Simulation summary

With r²SCAN+U, we obtain for cubic nickel orthotitanate (Fd3̄m, No. 227) (temperature: 300) (remark: without scattering by spins) a lattice thermal conductivity in its best direction at 300 K by the Boltzmann equation in r2SCAN+U of 24.29 W/(m K), a mean lattice thermal conductivity with one isotope of each element at 300 K by the Boltzmann equation in r2SCAN+U of 24.73 W/(m K), a lattice thermal conductivity along a at 300 K by the Boltzmann equation in r2SCAN+U of 24.29 W/(m K), a lattice thermal conductivity along b at 300 K by the Boltzmann equation in r2SCAN+U of 24.29 W/(m K) and a lattice thermal conductivity along c at 300 K by the Boltzmann equation in r2SCAN+U of 24.29 W/(m K).
With r²SCAN+U, we obtain for tetragonal copper palladium oxide (CuPdO₂) (I4₁22, No. 98) (temperature: 300) (remark: without scattering by spins) a lattice thermal conductivity in its best direction at 300 K by the Boltzmann equation in r2SCAN+U of 61.06 W/(m K), a mean lattice thermal conductivity with one isotope of each element at 300 K by the Boltzmann equation in r2SCAN+U of 63.64 W/(m K), a lattice thermal conductivity along a at 300 K by the Boltzmann equation in r2SCAN+U of 61.06 W/(m K), a lattice thermal conductivity along b at 300 K by the Boltzmann equation in r2SCAN+U of 61.06 W/(m K) and a lattice thermal conductivity along c at 300 K by the Boltzmann equation in r2SCAN+U of 57.63 W/(m K).
With r²SCAN+U, we obtain for rhombohedral lutetium tantalum vanadium oxide (LuTaV₂O₆) (R3, No. 146) (temperature: 300) (remark: without scattering by spins) a lattice thermal conductivity in its best direction at 300 K by the Boltzmann equation in r2SCAN+U of 13.57 W/(m K), a mean lattice thermal conductivity with one isotope of each element at 300 K by the Boltzmann equation in r2SCAN+U of 12.44 W/(m K), a lattice thermal conductivity along a at 300 K by the Boltzmann equation in r2SCAN+U of 11.87 W/(m K), a lattice thermal conductivity along b at 300 K by the Boltzmann equation in r2SCAN+U of 11.87 W/(m K) and a lattice thermal conductivity along c at 300 K by the Boltzmann equation in r2SCAN+U of 13.57 W/(m K).
With r²SCAN+U, we obtain for rhombohedral ScMoB₂O₆ (R3̄, No. 148) (temperature: 300) (remark: without scattering by spins) a lattice thermal conductivity in its best direction at 300 K by the Boltzmann equation in r2SCAN+U of 25.01 W/(m K), a mean lattice thermal conductivity with one isotope of each element at 300 K by the Boltzmann equation in r2SCAN+U of 24.13 W/(m K), a lattice thermal conductivity along a at 300 K by the Boltzmann equation in r2SCAN+U of 25.01 W/(m K), a lattice thermal conductivity along b at 300 K by the Boltzmann equation in r2SCAN+U of 25.01 W/(m K) and a lattice thermal conductivity along c at 300 K by the Boltzmann equation in r2SCAN+U of 19.53 W/(m K).
Calculations on cubic magnesium nickel oxide (Mg₃NiO₄) (Pm3̄m, No. 221) (temperature: 300, grain: 20) with r²SCAN+U (remark: without scattering by spins) yield a lattice thermal conductivity in its best direction at 300 K by the Boltzmann equation in r2SCAN+U of 39.09 W/(m K), a mean lattice thermal conductivity with one isotope of each element at 300 K by the Boltzmann equation in r2SCAN+U of 41.27 W/(m K), a lattice thermal conductivity along a at 300 K by the Boltzmann equation in r2SCAN+U of 39.09 W/(m K), a lattice thermal conductivity along b at 300 K by the Boltzmann equation in r2SCAN+U of 39.09 W/(m K) and a lattice thermal conductivity along c at 300 K by the Boltzmann equation in r2SCAN+U of 39.09 W/(m K).
With r²SCAN+U, we obtain for monoclinic NiY₂GeO₆ (P2₁/c, No. 14) (temperature: 300) (remark: without scattering by spins) a lattice thermal conductivity in its best direction at 300 K by the Boltzmann equation in r2SCAN+U of 7.55 W/(m K), a mean lattice thermal conductivity with one isotope of each element at 300 K by the Boltzmann equation in r2SCAN+U of 7.26 W/(m K), a lattice thermal conductivity along a at 300 K by the Boltzmann equation in r2SCAN+U of 7.25 W/(m K), a lattice thermal conductivity along b at 300 K by the Boltzmann equation in r2SCAN+U of 6.92 W/(m K) and a lattice thermal conductivity along c at 300 K by the Boltzmann equation in r2SCAN+U of 7.49 W/(m K).
Calculations on Mg4VO5 (R-3m) (temperature: 300) with r²SCAN+U (remark: without scattering by spins) yield a lattice thermal conductivity in its best direction at 300 K by the Boltzmann equation in r2SCAN+U of 30.50 W/(m K), a mean lattice thermal conductivity with one isotope of each element at 300 K by the Boltzmann equation in r2SCAN+U of 28.53 W/(m K), a lattice thermal conductivity along a at 300 K by the Boltzmann equation in r2SCAN+U of 30.50 W/(m K), a lattice thermal conductivity along b at 300 K by the Boltzmann equation in r2SCAN+U of 30.50 W/(m K) and a lattice thermal conductivity along c at 300 K by the Boltzmann equation in r2SCAN+U of 17.21 W/(m K).
With r²SCAN+U, we obtain for tetragonal vanadium(III) oxyfluoride (I4/m, No. 87) (temperature: 300) (remark: without scattering by spins) a lattice thermal conductivity in its best direction at 300 K by the Boltzmann equation in r2SCAN+U of 26.63 W/(m K), a mean lattice thermal conductivity with one isotope of each element at 300 K by the Boltzmann equation in r2SCAN+U of 13.76 W/(m K), a lattice thermal conductivity along a at 300 K by the Boltzmann equation in r2SCAN+U of 7.32 W/(m K), a lattice thermal conductivity along b at 300 K by the Boltzmann equation in r2SCAN+U of 7.32 W/(m K) and a lattice thermal conductivity along c at 300 K by the Boltzmann equation in r2SCAN+U of 26.63 W/(m K).
With r²SCAN+U, we obtain for hexagonal gallium molybdenum oxide (GaMoO₃) (P6₃/mmc, No. 194) (temperature: 300) (remark: without scattering by spins) a lattice thermal conductivity in its best direction at 300 K by the Boltzmann equation in r2SCAN+U of 54.89 W/(m K), a mean lattice thermal conductivity with one isotope of each element at 300 K by the Boltzmann equation in r2SCAN+U of 53.70 W/(m K), a lattice thermal conductivity along a at 300 K by the Boltzmann equation in r2SCAN+U of 54.89 W/(m K), a lattice thermal conductivity along b at 300 K by the Boltzmann equation in r2SCAN+U of 54.89 W/(m K) and a lattice thermal conductivity along c at 300 K by the Boltzmann equation in r2SCAN+U of 43.79 W/(m K).
With r²SCAN+U, we obtain for rhombohedral samarium molybdenum oxide (Sm₇Mo₇O₃₀) (R3̄, No. 148) (temperature: 300) (remark: without scattering by spins) a lattice thermal conductivity in its best direction at 300 K by the Boltzmann equation in r2SCAN+U of 1.72 W/(m K), a mean lattice thermal conductivity with one isotope of each element at 300 K by the Boltzmann equation in r2SCAN+U of 1.70 W/(m K), a lattice thermal conductivity along a at 300 K by the Boltzmann equation in r2SCAN+U of 1.72 W/(m K), a lattice thermal conductivity along b at 300 K by the Boltzmann equation in r2SCAN+U of 1.72 W/(m K) and a lattice thermal conductivity along c at 300 K by the Boltzmann equation in r2SCAN+U of 1.64 W/(m K).
With r²SCAN+U, we obtain for orthorhombic aluminum tungsten oxide (AlWO₄) (Cmmm, No. 65) (temperature: 300) (remark: without scattering by spins) a lattice thermal conductivity in its best direction at 300 K by the Boltzmann equation in r2SCAN+U of 22.60 W/(m K), a mean lattice thermal conductivity with one isotope of each element at 300 K by the Boltzmann equation in r2SCAN+U of 19.18 W/(m K), a lattice thermal conductivity along a at 300 K by the Boltzmann equation in r2SCAN+U of 22.60 W/(m K), a lattice thermal conductivity along b at 300 K by the Boltzmann equation in r2SCAN+U of 17.66 W/(m K) and a lattice thermal conductivity along c at 300 K by the Boltzmann equation in r2SCAN+U of 16.84 W/(m K).
Calculations on rhombohedral cobalt aluminum oxide (CoAl₃O₆) (R3, No. 146) (temperature: 300, grain: 20) with r²SCAN+U yield a lattice thermal conductivity in its best direction at 300 K by the Boltzmann equation in r2SCAN+U of 37.45 W/(m K), a mean lattice thermal conductivity with one isotope of each element at 300 K by the Boltzmann equation in r2SCAN+U of 35.58 W/(m K), a share of the heat-carrying phonons' scattering that is by four-phonon collisions at 300 K by the Boltzmann equation in r2SCAN+U of 2.0 %, a free path beyond which half of the heat is carried at 300 K by the Boltzmann equation in r2SCAN+U of 73.6 nm, a lattice thermal conductivity along a at 300 K by the Boltzmann equation in r2SCAN+U of 34.59 W/(m K) and a lattice thermal conductivity along b at 300 K by the Boltzmann equation in r2SCAN+U of 34.59 W/(m K).
With r²SCAN+U, we obtain for triclinic bismuth nickelate (P1̄, No. 2) (temperature: 300) (remark: without scattering by spins) a lattice thermal conductivity in its best direction at 300 K by the Boltzmann equation in r2SCAN+U of 3.90 W/(m K), a mean lattice thermal conductivity with one isotope of each element at 300 K by the Boltzmann equation in r2SCAN+U of 3.22 W/(m K), a lattice thermal conductivity along a at 300 K by the Boltzmann equation in r2SCAN+U of 3.55 W/(m K), a lattice thermal conductivity along b at 300 K by the Boltzmann equation in r2SCAN+U of 2.98 W/(m K) and a lattice thermal conductivity along c at 300 K by the Boltzmann equation in r2SCAN+U of 3.09 W/(m K).
With r²SCAN+U, we obtain for Cu2Ta3NbO11 (Cc) (temperature: 300) a lattice thermal conductivity in its best direction at 300 K by the Boltzmann equation in r2SCAN+U of 2.03 W/(m K), a mean lattice thermal conductivity with one isotope of each element at 300 K by the Boltzmann equation in r2SCAN+U of 1.59 W/(m K), a share of the heat-carrying phonons' scattering that is by four-phonon collisions at 300 K by the Boltzmann equation in r2SCAN+U of 24.3 %, a free path beyond which half of the heat is carried at 300 K by the Boltzmann equation in r2SCAN+U of 3.1 nm, a lattice thermal conductivity along a at 300 K by the Boltzmann equation in r2SCAN+U of 1.34 W/(m K) and a lattice thermal conductivity along b at 300 K by the Boltzmann equation in r2SCAN+U of 1.37 W/(m K).
Calculations on SrCu10O6 (Pnna) (temperature: 300) with r²SCAN+U yield a lattice thermal conductivity in its best direction at 300 K by the Boltzmann equation in r2SCAN+U of 1.46 W/(m K), a mean lattice thermal conductivity with one isotope of each element at 300 K by the Boltzmann equation in r2SCAN+U of 1.20 W/(m K), a share of the heat-carrying phonons' scattering that is by four-phonon collisions at 300 K by the Boltzmann equation in r2SCAN+U of 16.3 %, a free path beyond which half of the heat is carried at 300 K by the Boltzmann equation in r2SCAN+U of 11.6 nm, a lattice thermal conductivity along a at 300 K by the Boltzmann equation in r2SCAN+U of 0.96 W/(m K) and a lattice thermal conductivity along b at 300 K by the Boltzmann equation in r2SCAN+U of 1.46 W/(m K).
Calculations on trigonal platinum hafnium titanium oxide (PtHfTiO₆) (P312, No. 149) (temperature: 300) with r²SCAN+U yield a lattice thermal conductivity in its best direction at 300 K by the Boltzmann equation in r2SCAN+U of 11.88 W/(m K), a mean lattice thermal conductivity with one isotope of each element at 300 K by the Boltzmann equation in r2SCAN+U of 11.60 W/(m K), a share of the heat-carrying phonons' scattering that is by four-phonon collisions at 300 K by the Boltzmann equation in r2SCAN+U of 5.0 %, a free path beyond which half of the heat is carried at 300 K by the Boltzmann equation in r2SCAN+U of 70.4 nm, a lattice thermal conductivity along a at 300 K by the Boltzmann equation in r2SCAN+U of 11.37 W/(m K) and a lattice thermal conductivity along b at 300 K by the Boltzmann equation in r2SCAN+U of 11.37 W/(m K).
With r²SCAN+U, we obtain for cubic nickel(II) orthosilicate (Fd3̄m, No. 227) (temperature: 300) (remark: without scattering by spins) a lattice thermal conductivity in its best direction at 300 K by the Boltzmann equation in r2SCAN+U of 28.11 W/(m K), a mean lattice thermal conductivity with one isotope of each element at 300 K by the Boltzmann equation in r2SCAN+U of 28.86 W/(m K), a lattice thermal conductivity along a at 300 K by the Boltzmann equation in r2SCAN+U of 28.11 W/(m K), a lattice thermal conductivity along b at 300 K by the Boltzmann equation in r2SCAN+U of 28.11 W/(m K) and a lattice thermal conductivity along c at 300 K by the Boltzmann equation in r2SCAN+U of 28.11 W/(m K).
With r²SCAN+U, we obtain for orthorhombic iron fluoride (Fe₂F₇) (Imma, No. 74) (temperature: 300) (remark: without scattering by spins) a lattice thermal conductivity in its best direction at 300 K by the Boltzmann equation in r2SCAN+U of 2.66 W/(m K), a mean lattice thermal conductivity with one isotope of each element at 300 K by the Boltzmann equation in r2SCAN+U of 1.78 W/(m K), a lattice thermal conductivity along a at 300 K by the Boltzmann equation in r2SCAN+U of 1.89 W/(m K), a lattice thermal conductivity along b at 300 K by the Boltzmann equation in r2SCAN+U of 2.66 W/(m K) and a lattice thermal conductivity along c at 300 K by the Boltzmann equation in r2SCAN+U of 0.79 W/(m K).
Calculations on Hf2MoO6 (Pbcn) (temperature: 300) with r²SCAN+U (remark: without scattering by spins) yield a lattice thermal conductivity in its best direction at 300 K by the Boltzmann equation in r2SCAN+U of 9.10 W/(m K), a mean lattice thermal conductivity with one isotope of each element at 300 K by the Boltzmann equation in r2SCAN+U of 8.02 W/(m K), a lattice thermal conductivity along a at 300 K by the Boltzmann equation in r2SCAN+U of 7.72 W/(m K), a lattice thermal conductivity along b at 300 K by the Boltzmann equation in r2SCAN+U of 6.92 W/(m K) and a lattice thermal conductivity along c at 300 K by the Boltzmann equation in r2SCAN+U of 9.10 W/(m K).
Calculations on delafossite CuInO2 (R-3m) (temperature: 300, grain: 50) with r²SCAN+U yield a lattice thermal conductivity in its best direction at 300 K by the Boltzmann equation in r2SCAN+U of 38.28 W/(m K), a mean lattice thermal conductivity with one isotope of each element at 300 K by the Boltzmann equation in r2SCAN+U of 31.18 W/(m K), a share of the heat-carrying phonons' scattering that is by four-phonon collisions at 300 K by the Boltzmann equation in r2SCAN+U of 12.0 %, a free path beyond which half of the heat is carried at 300 K by the Boltzmann equation in r2SCAN+U of 174.8 nm, a lattice thermal conductivity along a at 300 K by the Boltzmann equation in r2SCAN+U of 26.51 W/(m K) and a lattice thermal conductivity along b at 300 K by the Boltzmann equation in r2SCAN+U of 26.51 W/(m K).
With r²SCAN+U, we obtain for tetragonal aluminum tungsten oxide (Al₂WO₆) (P4₂/mnm, No. 136) (temperature: 300, grain: 20) a lattice thermal conductivity in its best direction at 300 K by the Boltzmann equation in r2SCAN+U of 15.76 W/(m K), a mean lattice thermal conductivity with one isotope of each element at 300 K by the Boltzmann equation in r2SCAN+U of 15.43 W/(m K), a share of the heat-carrying phonons' scattering that is by four-phonon collisions at 300 K by the Boltzmann equation in r2SCAN+U of 3.0 %, a free path beyond which half of the heat is carried at 300 K by the Boltzmann equation in r2SCAN+U of 64.5 nm, a lattice thermal conductivity along a at 300 K by the Boltzmann equation in r2SCAN+U of 15.76 W/(m K) and a lattice thermal conductivity along b at 300 K by the Boltzmann equation in r2SCAN+U of 15.76 W/(m K).
Calculations on hexagonal vanadium monoxide (P6₃/mmc, No. 194) (temperature: 300) with r²SCAN+U (remark: without scattering by spins) yield a lattice thermal conductivity in its best direction at 300 K by the Boltzmann equation in r2SCAN+U of 60.75 W/(m K), a mean lattice thermal conductivity with one isotope of each element at 300 K by the Boltzmann equation in r2SCAN+U of 57.44 W/(m K), a lattice thermal conductivity along a at 300 K by the Boltzmann equation in r2SCAN+U of 55.74 W/(m K), a lattice thermal conductivity along b at 300 K by the Boltzmann equation in r2SCAN+U of 55.74 W/(m K) and a lattice thermal conductivity along c at 300 K by the Boltzmann equation in r2SCAN+U of 60.75 W/(m K).
With r²SCAN+U, we obtain for CuZnO2 (P42/mmc) (temperature: 300) (remark: without scattering by spins) a lattice thermal conductivity in its best direction at 300 K by the Boltzmann equation in r2SCAN+U of 36.59 W/(m K), a mean lattice thermal conductivity with one isotope of each element at 300 K by the Boltzmann equation in r2SCAN+U of 30.25 W/(m K), a lattice thermal conductivity along a at 300 K by the Boltzmann equation in r2SCAN+U of 36.59 W/(m K), a lattice thermal conductivity along b at 300 K by the Boltzmann equation in r2SCAN+U of 36.59 W/(m K) and a lattice thermal conductivity along c at 300 K by the Boltzmann equation in r2SCAN+U of 12.97 W/(m K).
With r²SCAN+U, we obtain for KCuO2 (Cmcm) (temperature: 300) a lattice thermal conductivity in its best direction at 300 K by the Boltzmann equation in r2SCAN+U of 13.34 W/(m K), a mean lattice thermal conductivity with one isotope of each element at 300 K by the Boltzmann equation in r2SCAN+U of 6.31 W/(m K), a share of the heat-carrying phonons' scattering that is by four-phonon collisions at 300 K by the Boltzmann equation in r2SCAN+U of 15.7 %, a free path beyond which half of the heat is carried at 300 K by the Boltzmann equation in r2SCAN+U of 8.1 nm, a lattice thermal conductivity along a at 300 K by the Boltzmann equation in r2SCAN+U of 2.04 W/(m K) and a lattice thermal conductivity along b at 300 K by the Boltzmann equation in r2SCAN+U of 3.27 W/(m K).